DFT results

[HISS + one-dimensional multiphonon theory with HSE06 coupling] monoclinic ZrO2 (P21/c), S_O defect, on the O site with 3 Zr neighbours at a mean 2.09 Å, net spin 1 μB at charge +3 and 0 μB at charge +2, in a metastable form at charge +2 (remark: it has rearranged away from the named sites; one charge is never the lowest (negative U); the host also self-traps holes; the repulsion is overstated; such values missed their lab check badly, and real capture can be far faster): direct MPE hole capture cross section at room temperature (initial charge +2) = 8.8e-20 cm²